A15 Ti3Ir, +1.2% biaxial strain in the (001) plane by SevenNet-l3i5 (machine-learned potential) -> energy difference ΔE with respect to the unstrained lattice 2.118 meV/atom, mean in-plane stress σ∥ (positive = tensile) 1.804 GPa
orthorhombic K2CuAs (potassium copper arsenide) [Cmcm, No. 63] by optB88-vdW -> ω_max(Γ) of the simulation cell 262.7 cm⁻¹